1. O-substituted 4H-SiC (P63mc, 2.78% of Si atoms replaced, dopant density 1.3×10²¹ cm⁻³), neutral charge state, periodic dopant images, hexagonal site coordinated by 4 C, cell held at the pristine r2SCAN lattice, point symmetry m (Cs), SOC neglected: LAK on r²SCAN geometries (remark: not checked against measurements; another form is close in energy, and other methods may prefer it) fraction of the conduction band edge state on oxygen 1.9 %, conduction band edge spin splitting (minority minus majority) 0.035 eV